Calculated properties

[DFT (r2SCAN)] LiTbS2 (space group R-3m, no. 166): Tb 5d orbital occupancy per atom = 1.8, S 3p orbital occupancy per atom = 4.9, centre of gravity of the occupied S 3p states with respect to the top of the valence band = -1.77 eV
[DFT (r2SCAN)] La3Ni7Pd2 (space group R-3m): Pd 4d orbital occupancy per atom = 9.3, palladium 4d band centre (filled states only, Fermi level at zero) = -3.24 eV